First-principles data

Task: estimate the r2SCAN result for monoclinic AlNbO4 [C2/m].
Answer: mass density 4.33 g/cc, ΔE vs. competing phases -27 meV atom⁻¹ and E_coh 6.66 eV atom⁻¹

Q: What does r2SCAN+rVV10 give for BaSr3Zn4Sn19 [R3]?
A: The mass density is 5.88 g/cc, the ΔE vs. competing phases is 57 meV atom⁻¹ and the E_coh is 3.24 eV atom⁻¹.

Q: What does r2SCAN give for ScPt3B [Pma2]?
A: The mass density is 14.33 g/cc, the E_coh is 6.35 eV atom⁻¹ and the DOS(EF) is 0.24 per eV per atom.

Task: estimate the PBEsol result for LiBeSi [P6_3/mmc].
Answer: mass density 1.98 g/cc, ΔE vs. competing phases 117 meV atom⁻¹ and DOS(EF) 0.22 per eV per atom

Task: estimate the r2SCAN+rVV10 result for InGaHf2N2Cl2 [P-3].
Answer: mass density 7.05 g/cc, ΔE vs. competing phases 53 meV atom⁻¹, E_coh 5.50 eV atom⁻¹ and DOS(EF) 0.15 per eV per atom

Task: estimate the r2SCAN+rVV10 result for 2H-MoS2 [P6_3/mmc].
Answer: mass density 4.90 g/cc and E_coh 5.04 eV atom⁻¹
Experimentally, it has a density of 5.06 g/cm³ (hexagonal, molybdenite, 288 K) and a cohesive energy of 5.13 eV per atom (heats of formation).

Task: estimate the r2SCAN result for In2TeO6 [P4_2/mnm].
Answer: mass density 6.77 g/cc, ΔE vs. competing phases 24 meV atom⁻¹ and E_coh 4.24 eV atom⁻¹

Task: estimate the r2SCAN+rVV10 result for SbSe [P2_1/m].
Answer: mass density 5.81 g/cc and E_coh 2.97 eV atom⁻¹